hexagonal diamond Si (space group P63/mmc) | PBEsol | Debye characteristic temperature from elastic data 617.8 K; vs measured: Si (diamond, Fd-3m): Debye temperature = 645 K (300 K)